Calculated properties

formula & space group & method & result \\
\hline
Tb$_{5}$Pd$_{2}$In$_{4}$ & Pbam & DFT (r2SCAN) & principal EFG component V$_{zz}$ at the Pd site 13.5 ×10²¹ V/m²; η$_{Q}$(Pd) 0.42; Pd NQCC (absolute value) 215 MHz; Pd NQR frequency ν$_{NQR}$ (highest line) 62.3 MHz \\
RbAlCl$_{4}$ & Pnma & hybrid DFT (HSE06) & calculated direct band gap 6.86 eV; calculated E$_{gap}$ with SO coupling 6.86 eV \\
NiPd(BO$_{3}$)$_{2}$ & R$\bar{3}$ & r2SCAN+U & incompressibility 181 GPa \\
BaNi$_{5}$Sb$_{2}$ & Immm & DFT (r2SCAN) & unscreened free-carrier plasma energy ħω_p 3.04 eV; smallest eigenvalue of the unscreened plasma frequency tensor 2.33 eV; lowest plasmon excitation energy 12.96 eV; plasmonic figure of merit −ε′/ε″ at 633 nm 0.42; opaque-surface solar absorptance α$_{sol}$ 42 %; VLT (10 nm film) 40 % \\
Li$_{4}$P$_{2}$O$_{7}$ & P$\bar{1}$ & GW (G0W0@r2SCAN) & calculated band gap 9.63 eV \\
BeInF$_{3}$ & Pnma & DFT (r2SCAN) & principal EFG component V$_{zz}$ at the Be site -0.39 ×10²¹ V/m²; η$_{Q}$(Be) 0.64; Be NQCC (absolute value) 0.503 MHz; Be NQR frequency ν$_{NQR}$ (highest line) 0.268 MHz; principal EFG component V$_{zz}$ at the In site 2.88 ×10²¹ V/m²; η$_{Q}$(In) 0.94 \\
ordered ZnTe$_{0.5}$S$_{0.5}$ & P$\bar{4}$m2 & r2SCAN shifted to the HSE06 gap & calculated absorption onset energy minus bandgap 0.11 eV; absorption threshold for vertical transitions at α = 10 μm⁻¹ 3.65 eV; absorption coefficient at 589 nm from direct transitions 1.3 per μm; ideal PCE at 0.5 μm absorber thickness (direct transitions only) 20.5 % \\
NiPd$_{2}$Pt & P4mm & DFT (r2SCAN) & (ρλ)_max (worst transport axis) 9.65 ×10⁻¹⁶ Ω m²; current spin polarization 14 % \\
TaNi$_{2}$Te$_{2}$ & Pnma & r2SCAN+rVV10 & ΔE$_{f}$ -0.39 eV atom⁻¹ \\
Ni5As & C2/m & DFT (r2SCAN) & maximum spin moment within an atomic sphere 0.53 μ_B \\
Yb$_{2}$FeAl$_{3}$ & R$\bar{3}$m & DFT (r2SCAN) & (ρλ)_max (worst transport axis) 18.5 ×10⁻¹⁶ Ω m²; current spin polarization 60 % \\
CaSc2Ni9 & R-3m & DFT (r2SCAN) & per-atom electron population of the occupied Sc(3d) states 1.9; Sc 3d-band center vs. E$_{F}$ (occupied states) -2.41 eV; per-atom electron population of the occupied Ni(3d) states 8.9; Ni 3d-band center vs. E$_{F}$ (occupied states) -2.03 eV \\
C$_{7}$H$_{8}$MnN$_{4}$O$_{3}$ & P$\bar{1}$ & r2SCAN+rVV10 shifted to the HSE06 gap & refractive index n at 35° from [100] (λ = 589 nm) 1.64; RI at 589 nm (vibration direction 48° from b) 1.86; refractive index (589 nm, 28° from c) 2.25 \\
Zr$_{4}$MoPt & F$\bar{4}$3m & DFT (r2SCAN) & elastic shear modulus 38.5 GPa; Young's modulus (Y) 105 GPa; lateral contraction ratio ν 0.37; ρ$_{calc}$ 8.53 g cm⁻³; inverse volume compressibility 132 GPa; universal anisotropic index 0.08 \\
KBiCuCl6 & C2 & r2SCAN+U+rVV10 & absolute value of the spin moment μ$_{S}$ at the Cu site (SOC included) 0.62 μ_B; net spin moment with SOC 1.00 μB per formula unit \\
BaYFe$_{2}$O$_{5}$ & Pmma & r2SCAN+U & incompressibility 141 GPa \\